formula, symmetry, case, method, remark, result
PbPdLa, P-6m2, constrained to the LaPdGa lattice, AM05, -, DOS within ~0.2 eV of EF 0.610 states/eV per atom; average vF 3.926 10⁵ m/s
Cd2SeTe, -, two-dimensional (2D) nanosheet, r2SCAN, -, DOS within ~0.2 eV of EF 0.179 states/eV per atom
VOH3, Aem2, -, LDA, -, DOS within ~0.2 eV of EF 0.242 states/eV per atom; spin polarization around the Fermi energy 95.30 %; max. atomic spin moment ms 1.770 μ_B
BiTe, Fm-3m, -, vdW-DF3-opt2, -, DOS within ~0.2 eV of EF 0.762 states/eV per atom; average vF 12.31 10⁵ m/s
MoNb3As6, Cm, under 12 GPa, PBEsol, -, DOS within ~0.2 eV of EF 0.303 states/eV per atom
Sn2AgAuNi, P3m1, constrained to the PdAuAgSn2 lattice, OFR2, -, DOS within ~0.2 eV of EF 0.339 states/eV per atom
VW2Se4Te2, P3m1, -, mBEEF, -, DOS within ~0.2 eV of EF 0.081 states/eV per atom; spin polarization around the Fermi energy -93.39 %; max. atomic spin moment ms 1.161 μ_B
CaGe2P2, R-3m, +0.8% (0001) biaxial strain, r2SCAN, -, DOS within ~0.2 eV of EF 0.061 states/eV per atom; E_strain 1.164 meV/atom; average in-plane stress (tensile positive) 1.246 GPa
YScCTe, P63mc, -, OFR2, -, DOS within ~0.2 eV of EF 0.192 states/eV per atom
Cu3CdS3Se, Pmm2, -, HSE06, -, DOS within ~0.2 eV of EF 0.524 states/eV per atom
A7 P, R-3m, -0.5% uniaxial strain along [1-100], N12, -, DOS within ~0.2 eV of EF 0.157 states/eV per atom; average vF 6.335 10⁵ m/s
Cu4AgDy, F-43m, -1% (111) biaxial strain, HSE06, "doubtful: the cells may be in different spin or electronic states, so their differences needn't come from the stated change", DOS within ~0.2 eV of EF 0.647 states/eV per atom; spin polarization around the Fermi energy -37.41 %; max. atomic spin moment ms 4.742 μ_B
Ti3Mo2Cu, P4/mmm, -, HSE06, -, DOS within ~0.2 eV of EF 0.749 states/eV per atom; C11 230.8 GPa; C12 122.2 GPa; C13 105.4 GPa; C33 227.0 GPa; C44 -59.78 GPa
Cu2Ir3Ho, P6/mmm, constrained to the HoCo3Cu2 lattice, HSE06, -, DOS within ~0.2 eV of EF 0.937 states/eV per atom; spin polarization around the Fermi energy -60.25 %; max. atomic spin moment ms 3.671 μ_B
Bi2GaZr2Hf4, Amm2, -, r2SCAN, -, DOS within ~0.2 eV of EF 0.335 states/eV per atom
AlNi4Y2Ge3, P-4m2, "+3% [100] uniaxial strain, lateral dimensions fixed", HISS, -, DOS within ~0.2 eV of EF 0.422 states/eV per atom
B2 AuY, Pm-3m, -, PBEsol, -, DOS within ~0.2 eV of EF 0.611 states/eV per atom; average vF 6.054 10⁵ m/s
MoCrPt6, P4/mmm, +1% biaxial strain in the (100) plane, r2SCAN, -, DOS within ~0.2 eV of EF 0.775 states/eV per atom; spin polarization around the Fermi energy 47.07 %; max. atomic spin moment ms 3.555 μ_B; E_strain 2.893 meV/atom; average in-plane stress (tensile positive) 3.032 GPa
RuIrNi2Al4, Pmm2, -, LDA, -, DOS within ~0.2 eV of EF 0.441 states/eV per atom
CoCuSb, F-43m, -, LDA, -, DOS within ~0.2 eV of EF 0.843 states/eV per atom; average vF 4.747 10⁵ m/s
SnSc6GeN, F-43m, -, MS-B86bl, -, DOS within ~0.2 eV of EF 1.071 states/eV per atom
VPd5, Cmmm, -2.4% biaxial strain in the (100) plane, PBEsol, -, DOS within ~0.2 eV of EF 0.982 states/eV per atom; spin polarization around the Fermi energy 19.16 %; max. atomic spin moment ms 0.392 μ_B; E_strain 12.95 meV/atom; average in-plane stress (tensile positive) -6.474 GPa
Zr5Se3S, Cm, -, optPBE-vdW, -, DOS within ~0.2 eV of EF 0.663 states/eV per atom
PbPd5Re, P4/mmm, -, v2-sregTM, -, DOS within ~0.2 eV of EF 0.967 states/eV per atom